Calculated properties

Within DFT-PBEsol, a defect pair of an interstitial titanium atom and the nickel vacancy in NiSi2 in Fm-3m (in a hole beside the vacant site) (remark: not checked against measurements; the real crystal may never be dilute in its defects) is found to have a formation-energy difference from Ti_Ni of -0.50 eV, a relative formation energy of Ti (most stable site = 0) under extreme Ni-rich conditions, at which a native defect forms at no energy cost of 1.27 eV, a relative formation energy of Ti (most stable site = 0) under extreme Si-rich conditions, at which a native defect forms at no energy cost of 0.00 eV and a formation energy above that of the most favorable Ti site, for chemical potentials at the middle of their allowed range of 0.56 eV.